First-principles data

At the DFT-PBEsol level, bismuth(III) oxide [P31c] shows a mean electron effective mass of 0.32 electron masses.